Simulation summary

The oxygen-oxygen pair (O_N–O_i) in β-Si3N4 (charge 0, spin 1/2, on the N site with 3 Si at a mean 1.73 Å, about Cs symmetry, nucleus: Si with 4 N at 1.73 to 1.77 Å, 2.49 Å from the atom with the most spin) was studied in DD-PBE0 on HSE06 geometries, where its integrated spin magnetization in the atom's Voronoi volume equals -0.005 electrons.

Within ωB97M-V/C-PCM//B3LYP-D4, the aqueous cleavage of the Zr-O bond of Zr(OH)3-OZr(OH)3 (a cluster model of ZrO2) by HO2⁻ (keeping its O-O bond) (3 further explicit waters, etchant at 1 mol/L, a path on which the metal first binds the new group) (remark: this method missed its lab check; the change with temperature is unreliable; the metal has fewer neighbors than in many solids, so may react far more easily than its film; the metal may hold too few waters; ωB97M-V's barriers on metals are below measured ones; forms with a further bridge, which can be much lower, were left out) is found to have a log10(k_Eyring/s⁻¹) per bond at 80 °C with 1 mol/L etchant of 3.6.